Task: estimate the r²SCAN on r²SCAN+rVV10 geometries result for a C atom (in a molecule with no bond to the surface; bonded to 3 H and N; one of 4 alike) of intact adsorbed Zr(NEtMe)4 on am-SiO2 with a surface OH concentration of 4.1 per nm² (coverage = 0.69/nm2) (remark: one small patch, and a learned potential made the glass; the surface is metastable, as it has a lower form; at best metastable, as a reacted form is lower).
Answer: ground-state Bader charge of C 0.28 e, Bader charge on C in the core-hole state, including the charge of the hole -0.76 e, gain in QTAIM electron population of the adsorbate due to the core hole (exaggerates the charge transfer) 0.07 and spread of the C 1s initial-state shifts across like atoms (highest minus lowest) 0.30 eV

Q: What does r²SCAN on r²SCAN+rVV10 geometries give for a C atom (in C2H6NSi; bonded to 3 H and N; one of 2 alike) of reacted SiH3(NMe2) (split into C2H7NSi (on Ru) and 2 × H (on Ru)) on Ru(0001)-p(2×2)-O (θ = 1/4, hcp sites) (coverage = 0.99/nm2) (remark: other products may be lower; the hole is probably overscreened in this small cell)?
A: The Bader charge on C in the core-hole state, including the charge of the hole is -0.75 e and the gain in QTAIM electron population of the adsorbate due to the core hole (exaggerates the charge transfer) is 0.50.

Q: What does r²SCAN on r²SCAN+rVV10 geometries give for a C atom (bonded to 3 H and C; 1.6 Å above the adsorbate-free surface's top heavy atom) of intact adsorbed ZnEt2 on hydroxylated monoclinic HfO2(-111), with 2.3 terminal OH and 2.3 bridging OH per nm² (coverage 0.76 per nm²)?
A: The ground-state Bader charge of C is 0.06 e, the Bader charge on C in the core-hole state, including the charge of the hole is -1.08 e and the gain in QTAIM electron population of the adsorbate due to the core hole (exaggerates the charge transfer) is 0.15.